Calculated properties

a-InGaZnO4 (low density, 5.53 g/cc), O atom (bonded to 2 In, 1 Ga and 1 Zn; 3.91 Å from the defect) at an O vacancy (charge 0; the missing O was bonded to 1 In, 1 Ga and 2 Zn; nearest metals In at 1.9 Å, Zn at 2.0 Å, Zn at 2.2 Å, Ga at 2.3 Å and Zn at 3.6 Å) by LAK on r2SCAN geometries (remark: such values missed their lab check; a learned potential made the glass) → ¹⁷O quadrupolar coupling constant C_Q -3.38 MHz
amorphous oxide with a metal composition of In:Ga:Zn = 4:1:1, O atom (bonded to 1 In, 2 Ga and 1 Zn; 3.60 Å from the defect) at an O vacancy holding one H (charge +1; as H on metal; the missing O was bonded to 2 In and 1 Ga; nearest metals In at 2.0 Å, In at 2.2 Å, Ga at 2.9 Å, In at 3.3 Å and In at 3.9 Å) by LAK on r2SCAN geometries (remark: such values missed their lab check; a learned potential made the glass; includes a lasting rearrangement of the glass) → ¹⁷O quadrupolar coupling constant C_Q 4.27 MHz